{"compound": "MnLa2LiSe5", "space_group": "Cmc21", "method": "r2SCAN", "Li-site V_zz [×10²¹ V/m²]": -0.037, "EFG asymmetry parameter η at the Li site": 0.82, "Li quadrupolar coupling magnitude [MHz]": 0.035, "highest pure quadrupole resonance frequency of lithium [MHz]": 0.020, "Mn-site V_zz [×10²¹ V/m²]": 2.36, "EFG asymmetry parameter η at the Mn site": 0.31}
{"compound": "KBiCu2F8", "space_group": "I422", "method": "r2SCAN", "elastic modulus c11 [GPa]": 83.9, "elastic modulus c12 [GPa]": 40.1, "elastic modulus c13 [GPa]": 54.3, "elastic modulus c33 [GPa]": 133, "elastic modulus c44 [GPa]": 15.6, "elastic modulus c66 [GPa]": 30.6}
{"compound": "SrPd2As2", "space_group": "I4/mmm", "method": "r2SCAN", "Sr-site V_zz [×10²¹ V/m²]": 0.23, "EFG asymmetry parameter η at the Sr site": 0.00, "Sr quadrupolar coupling magnitude [MHz]": 1.69, "highest pure quadrupole resonance frequency of strontium [MHz]": 0.282}
{"compound": "NpCa5N5", "space_group": "C2/m", "method": "HSE06", "computed VBM–CBM gap [eV]": 1.73}
{"compound": "Zr2Sc", "space_group": "Cmcm", "method": "r2SCAN", "Re ε_r at 633 nm wavelength": -0.98, "imaginary dielectric function ε_2(633 nm)": 25}
{"compound": "CuAu6Zn", "space_group": "P4/mmm", "method": "r2SCAN", "N(E_F) [per eV per atom]": 0.29}
{"compound": "Hf3ScN2", "space_group": "P-3m1", "method": "r2SCAN", "N(E_F) with SOC [per eV per atom]": 0.71, "cohesive energy per atom with spin-orbit coupling (SOC) [eV atom⁻¹]": 6.62}
{"compound": "Au2AgTe4", "space_group": "I41/a", "method": "r2SCAN+rVV10", "computed VBM–CBM gap [eV]": 0.00}